With r2SCAN+rVV10, we obtain for AlP(213̄0) surface (P6₃mc) a surface energy σ of 1.2 J/m2. Calculations on V2CCl2 (P-3m1) with r2SCAN yield a volume per atom of 15 Å³ per atom.